compound, case, method, Ru-H distance (center to ligand) [Å], Ru-O distance (center to ligand) [Å], Ru-C distance (center to ligand) [Å], C-Ru-C angle [degrees], C-Ru-H angle [degrees], smallest C-Ru-O angle [degrees]
gaseous RuH(hfac)(CO)2⁻, "doublet, anion of: dicarbonyl(hexafluoroacetylacetonato)hydridoruthenium", ωB97X-D3(BJ), 1.542, 2.038, 1.854, 92, 85, 89